{"compound": "Ca4Bi2O", "space_group": "I4/mmm", "system": "neutral Ca vacancy (10-fold site), 35-atom cell, from the pure elements", "method": "AM05", "remark": "doubtful: it includes the strain energy of another functional's geometry", "ΔEf [eV]": 3.6}
{"compound": "thortveitite (scandium disilicate)", "space_group": "C2/m, #12", "system": "neutral Sc vacancy defect, 33-atom supercell, elemental reference states", "method": "SCAN", "remark": "doubtful: it includes the strain energy of another functional's geometry", "ΔEf [eV]": 15.0}
{"compound": "TaPt2S2Se4", "space_group": "Cm", "system": "neutral S vacancy (next to 2 Pt and 1 Ta), 27-atom cell, from the pure elements", "method": "r2SCAN+D3(BJ)", "ΔEf [eV]": 2.1}
{"compound": "Cd5B3O9F", "space_group": "Cm, #8", "system": "neutral Cd vacancy defect (next to 2 F and 4 O), 36-atom supercell, elemental reference states", "method": "r2SCAN", "ΔEf [eV]": 5.5}
{"compound": "ZrPdSi", "space_group": "Pnma, #62", "system": "neutral Pd antisite on the Zr site, 24-atom supercell, elemental reference states", "method": "LDA", "ΔEf [eV]": 2.2}
{"compound": "SrCo2N2", "space_group": "I4/mcm, #140", "system": "neutral Sr vacancy defect, 30-atom supercell, elemental reference states", "method": "SevenNet-l3i5 (machine-learned potential)", "ΔEf [eV]": 2.7}
{"compound": "Mg3Rh3In", "space_group": "R-3m, #166", "system": "neutral In self-interstitial, 28-atom supercell, elemental reference states", "method": "TPSS", "remark": "doubtful: it includes the strain energy of another functional's geometry", "ΔEf [eV]": -1.0}
{"compound": "Ta2Ge", "space_group": "I4/mcm, #140", "system": "neutral Ge vacancy defect, 24-atom cell, Ta-rich growth conditions", "method": "PET-OMat-S (machine-learned potential)", "ΔEf [eV]": 1.2}
{"compound": "CaNi3Si2", "space_group": "P6/mmm, #191", "system": "neutral N in an interstitial position, 36-atom supercell, elemental reference states", "method": "r2SCAN", "ΔEf [eV]": 0.2}
{"compound": "V3InC2", "space_group": "P63/mmc", "system": "neutral In vacancy, 48-atom cell, from the pure elements", "method": "optPBE-vdW", "remark": "doubtful: it includes the strain energy of another functional's geometry", "ΔEf [eV]": 0.9}
{"compound": "CaIn2Bi", "space_group": "P4/mmm", "system": "neutral In-on-Bi antisite, 32-atom cell, from the pure elements", "method": "PBEsol", "remark": "doubtful", "ΔEf [eV]": 0.3}
{"compound": "Sr2Sc2O5", "space_group": "C2/m, #12", "system": "neutral O self-interstitial, 36-atom supercell, elemental reference states", "method": "AM05", "remark": "doubtful: it includes the strain energy of another functional's geometry", "ΔEf [eV]": -0.3}
{"compound": "TaFe", "space_group": "Pm-3m", "system": "neutral Ta vacancy, 32-atom cell, Ta-rich", "method": "PBEsol", "ΔEf [eV]": 2.7}
{"compound": "LaPt4Ni", "space_group": "P-31m", "system": "neutral Pt vacancy (8-fold site), 36-atom cell, from the pure elements", "method": "r2SCAN+SOC", "remark": "doubtful: it includes the strain energy of another functional's geometry", "ΔEf [eV]": 2.2}
{"compound": "Sn4S3Se3Te2", "space_group": "Pm, #6", "system": "neutral Sn vacancy defect (next to 2 S and 4 Se), 24-atom supercell, elemental reference states", "method": "MACE-MPA-0 (machine-learned potential)", "remark": "doubtful: it includes the strain energy of another functional's geometry", "ΔEf [eV]": 3.0}
{"compound": "ScCuSnS3", "space_group": "Cmc21, #36", "system": "neutral Sn vacancy defect, 36-atom supercell, elemental reference states", "method": "PBEsol", "ΔEf [eV]": 1.2}
{"compound": "Ga8As5Sb3", "space_group": "Pmm2", "system": "neutral Sb vacancy (site 1 of 2), 32-atom cell, from the pure elements", "method": "HSE06", "remark": "doubtful: it includes the strain energy of another functional's geometry", "ΔEf [eV]": 3.1}
{"compound": "YNb2Pd9", "space_group": "I4/mmm, #139", "system": "neutral Pd vacancy defect (site 3 of 4), 24-atom supercell, elemental reference states", "method": "r2SCAN", "ΔEf [eV]": 1.9}
{"compound": "Rh2Cu5", "space_group": "P-1", "system": "neutral H interstitial, 28-atom cell, Cu-rich", "method": "r2SCAN+D3(BJ)", "remark": "doubtful: it includes the strain energy of another functional's geometry", "ΔEf [eV]": -0.1}
{"compound": "Hf3Rh2Al3", "space_group": "P-62m", "system": "neutral Rh-on-Hf antisite, 24-atom cell, from the pure elements", "method": "r2SCAN+D3(BJ)+SOC", "remark": "doubtful: it includes the strain energy of another functional's geometry", "ΔEf [eV]": 0.9}
{"compound": "Ge9Si7", "space_group": "R3m", "system": "neutral Ge vacancy (site 6 of 9), 48-atom cell, Ge-rich", "method": "r2SCAN+rVV10", "remark": "doubtful", "ΔEf [eV]": 2.7}
{"compound": "NiAuIn4", "space_group": "P4/mmm, #123", "system": "neutral Ni vacancy defect, 24-atom supercell, elemental reference states", "method": "GAM", "remark": "doubtful: it includes the strain energy of another functional's geometry", "ΔEf [eV]": 0.9}
{"compound": "Ba4CaSn3O12", "space_group": "Im-3m, #229", "system": "neutral O vacancy defect (next to 1 Ca and 1 Sn), 40-atom supercell, elemental reference states", "method": "HSE06", "remark": "doubtful: it includes the strain energy of another functional's geometry", "ΔEf [eV]": -1.9}
{"compound": "Ta2VPd9", "space_group": "P4/mmm, #123", "system": "neutral Pd vacancy defect (site 3 of 4), 24-atom supercell, elemental reference states", "method": "SevenNet-l3i5 (machine-learned potential)", "remark": "not the ground state", "ΔEf [eV]": 1.9}
{"compound": "Sc3Te4", "space_group": "Cmmm, #65", "system": "neutral Te antisite on the Sc site (site 2 of 2), 28-atom cell, Sc-rich growth conditions", "method": "r2SCAN+SOC", "remark": "doubtful: it includes the strain energy of another functional's geometry", "ΔEf [eV]": 5.9}
{"compound": "Zr2Nb2WC5", "space_group": "Cm, #8", "system": "neutral W antisite on the Nb site (site 2 of 2), 30-atom supercell, elemental reference states", "method": "TM", "remark": "doubtful: it includes the strain energy of another functional's geometry", "ΔEf [eV]": 1.4}
{"compound": "SnZnSe2", "space_group": "P63mc, #186", "system": "neutral Sn vacancy defect, 32-atom supercell, elemental reference states", "method": "rVV10", "ΔEf [eV]": 2.0}
{"compound": "Y3TiGa12", "space_group": "P4/mmm, #123", "system": "neutral N in an interstitial position, 32-atom supercell, elemental reference states", "method": "PBEsol", "ΔEf [eV]": 0.5}
{"compound": "Cd2Zn5S6Te", "space_group": "R3m", "system": "neutral Cd vacancy (site 2 of 2), 42-atom cell, from the pure elements", "method": "MACE-MPA-0 (machine-learned potential)", "ΔEf [eV]": 2.8}
{"compound": "InAlSb2", "space_group": "P-4m2, #115", "system": "neutral Sb vacancy defect (next to 4 Al), 32-atom supercell, elemental reference states", "method": "HSE06", "remark": "doubtful: it includes the strain energy of another functional's geometry", "ΔEf [eV]": 4.2}
{"compound": "Y2AuZn5", "space_group": "P21/m, #11", "system": "neutral Y antisite on the Au site, 32-atom supercell, elemental reference states", "method": "r2SCAN", "ΔEf [eV]": 2.8}
{"compound": "Zr3Ta4C7", "space_group": "P1, #1", "system": "neutral C vacancy defect (site 3 of 7), 42-atom supercell, elemental reference states", "method": "r2SCAN+SOC", "remark": "doubtful: it includes the strain energy of another functional's geometry", "ΔEf [eV]": 0.7}